- cubic Sn1 Sr2 [Fm-3m]: HSE06 magnetic moment per atom 0.0 μB per atom
- CaY2Se4 [P2/m]: r2SCAN magnetic moment per atom 0.0 μB per atom